Computed values

compound & case & theory & remark & ΔE (separated reactants → separated products) [eV] & reaction energy of the product desorption step [eV] \\
\hline
(110) surface of ZnF₂ with one extra ZnF₂ unit & ligand transfer F* + TiCl4 → Cl* + TiFCl3, which hands Cl to the added Zn atom (originally bonded to 5 F), in-plane supercell area: 1.65 nm2 & r²SCAN+rVV10 & not checked against measurements; the product has a lower form & -0.18 & 1.08 \\